Simulation summary

## Cr4CuS8Zn [No. 119], neutral Cr monovacancy, 28-atom cell
HISS results
total magnetic moment per cell: 16.01 μB
maximum site-projected spin moment: 2.995 μB

## HfTi7Al2N6 [P3m1], C substituting for N (site 2 of 6), 4.17% C
PBEsol results
remark: doubtful
total magnetic moment per cell: 0.475 μB
maximum site-projected spin moment: 0.038 μB

## AlAs, Ir substitutional on Al, 1 in 27
SOGGA11 results
remark: doubtful
total magnetic moment per cell: 0.212 μB
maximum site-projected spin moment: 0.070 μB

## Cd6SSeTe4 [No. 156], neutral Cd monovacancy (site 6 of 6), 36-atom cell
r2SCAN results
remark: doubtful: the moment doesn't fit the electron count, so bands are partly filled on this k-mesh
total magnetic moment per cell: 1.111 μB
maximum site-projected spin moment: 0.199 μB